Hf(NH2)F2 adsorbed on Hf/N-terminated HfN(100) / rev-vdW-DF2 / q_ads (Bader) -0.56 e / work function change upon adsorption at one adsorbate per 1.03 nm² 1.18 eV / highest harmonic wavenumber of the adsorbate 3397 cm⁻¹